First-principles data

formula  symmetry  theory  result
copper(II) tetrafluoroborate  C2/m, no. 12  r²SCAN+U+rVV10  E$_{f}$ -2.68 eV atom⁻¹
Y$_{12}$SnSi$_{4}$S$_{28}$  P1, no. 1  HSE06 hybrid DFT  computed band gap in the presence of spin-orbit coupling 2.56 eV